Computed values

According to vdW-DF-cx, Zn2P2Se6 [R-3] has a magnetic moment per atom of 0.00 μB/atom.
According to r2SCAN meta-GGA, CsPbSn [P1] has a magnetic moment per atom of 0.00 μB/atom.
At the r2SCAN meta-GGA level, LiSr2IO6 [C2/m] shows a magnetic moment per atom of 0.00 μB/atom.
According to r2SCAN meta-GGA, GdCo2Ni2B4 [Pmmn] has a magnetic moment per atom of 0.00 μB/atom.
At the r2SCAN meta-GGA level, BaB4O7 [C2] shows a magnetic moment per atom of 0.00 μB/atom.
According to r2SCAN meta-GGA, PdSn2 [Fm-3m] has a magnetic moment per atom of 0.00 μB/atom.
According to r2SCANh, KRuO3 [P63/mmc] has a magnetic moment per atom of 0.00 μB/atom.
According to r2SCAN meta-GGA, RbLiMoO4 [P213] has a magnetic moment per atom of 0.00 μB/atom.
According to r2SCAN meta-GGA, Fe2Co2RhIr3 [P-6m2] has a magnetic moment per atom of 0.00 μB/atom.
At the DFT (PBE) level, CsLaAlAsTe2 [Cmcm] shows a magnetic moment per atom of 0.00 μB/atom.
At the optB86b-vdW level, Tl2Ca(CO3)2 [R-3m] shows a magnetic moment per atom of 0.00 μB/atom.
At the r2SCAN+rVV10 level, Cs2CdPdCl6 [I4/mmm] shows a magnetic moment per atom of 0.00 μB/atom.
At the r2SCAN meta-GGA level, Pd8In2Se [P4/mmm] shows a magnetic moment per atom of 0.00 μB/atom.
At the r2SCAN meta-GGA level, CaAuBi [P63mc] shows a magnetic moment per atom of 0.00 μB/atom.
According to DFT (PBE), MnSe [R32] has a magnetic moment per atom of 0.00 μB/atom.
At the DFT (PBE) level, V2H [C2/m] shows a magnetic moment per atom of 0.00 μB/atom.